Within LDA, monoclinic HfBaSb2O8 (C2/m) (at the lattice parameters of BaHfAs2O8) (remark: doubtful) is found to have a directionally averaged hole effective mass (harmonic mean) of 2.540 m_e.
Within r2SCAN+D3(BJ)-ATM, monoclinic C22H18N4O6S2 (P2_1/c) (ε = +1.5% along [100], all other strain components zero) is found to have a directionally averaged hole effective mass (harmonic mean) of 4.315 m_e, a strain energy Es of 0.256 meV/atom and a uniaxial stress σ (positive in tension) of 0.512 GPa.
trigonal AlSbSiS (P3m1) was studied in r2SCAN+D3(BJ), where its directionally averaged hole effective mass (harmonic mean) equals 0.224 m_e.
Within rVV10, monoclinic benzene (C6H6) (P2_1/c) (+3% equibiaxial strain in (001)) (remark: doubtful) is found to have a directionally averaged hole effective mass (harmonic mean) of 2.577 m_e.